DFT (r2SCAN) gives GeSi5 (space group P-3m1, #164) (+2% uniaxial strain along [0001], other dimensions held) an electron effective mass of 0.27 electron masses.
DFT (PBEsol) predicts that GdCoPb5 (space group P4/mmm) has a density of 11.69 g/cm³, a mean distance to the nearest neighbour of 2.973 Å, a lattice constant a of 4.730 Å, a lattice constant c of 7.946 Å and a mean distance from the Pb site to its first shell of neighbours of 3.272 Å.
mBEEF gives InLaRb2O4 (space group P2/m, #10) an electron effective mass of 0.37 electron masses.
GAM gives Mg2CdSnSe4 (space group Pmm2) (on the lattice of Mg2PbSnSe4) a density of states within about 0.2 eV of the Fermi level of 0.092 states/eV per atom.